[r2SCAN+rVV10 on rev-vdW-DF2 geometries] bare monoclinic HfO2(001), ordered monolayer of the amine C12H27N (R-NH2 → RNH2*, R = dodecyl), 3.79 molecules per nm², 1 per cell (remark: this kind of calculation missed its lab check; such changes were mostly too negative): change in work function on coating (the step in the vacuum level, with no band bending) = -2.51 eV
[BEEF-vdW on rev-vdW-DF2 geometries] clean Au(111), ordered monolayer of the thiol C7H8S (R-SH → RS* + ½ H2, R = benzyl), surface density 4.58 molecules per nm², 2 in each cell (remark: this kind of calculation missed its lab check; without the metal adatoms that real thiolates bind; such changes were mostly too negative; without the herringbone reconstruction): change in work function on coating = -1.24 eV